When a surface W atom (bonded to 10 W, and to O of the adsorbate; 0.1 Å above the adsorbate-free surface's top heavy atom; one of 3 alike) beside intact adsorbed Si(OEt)4 on clean W(110) (at a coverage of 0.88/nm²) is calculated with r2SCAN ΔSCF on r2SCAN+rVV10 geometries (remark: its lab check passed, but had no case like this; partly dissociated, with a bond stretched by over 18%; at best metastable, as a reacted form is lower), the W 4f7/2 binding energy (referenced to the Fermi level, calibrated to one measured line) is 31.34 eV, the tungsten 4f7/2 core-electron binding energy shift (ΔCEBE) from the same level in the substrate is -0.05 eV, the initial-state contribution to the substrate-referenced tungsten 4f7/2 binding-energy shift is 0.13 eV and the W 4f7/2 core-level shift from the substrate line (final-state part only) is -0.18 eV.